{"formula": "second transition state in the aqueous cleavage of the Si-F bond of Si(OH)3-F by acid hydrolysis with H3O⁺", "case": "4 further explicit waters, etchant at 1 mol/L, associative path; at this point: Si-F breaks and 3 H transfers", "xc": "B3LYP-D4/C-PCM", "interatomic distance r(Si-F) for the bond to the departing group [angstrom]": 2.248, "magnitude of the unstable-mode frequency [cm^-1]": 201}
{"formula": "post-reaction complex for the gas-phase ligand metathesis RuH(O)F3 + SiH4 → RuH2(O)F2 + SiH3F", "case": "in the singlet electronic state", "xc": "ωB97X-D3(BJ)", "Si–F distance (bond formed in the reaction) [angstrom]": 1.62, "Mayer bond order of the Si–F bond formed in the reaction": 0.96}
{"formula": "saddle point for the gas-phase IrH3F3 + SiH4 → IrH4F2 + SiH3F ligand-exchange reaction", "case": "quartet path, step 1 of 2", "xc": "ωB97X-D3(BJ)", "Si–F distance (bond formed in the reaction) [angstrom]": 1.72, "Mayer bond order of the Si–F bond formed in the reaction": 0.74}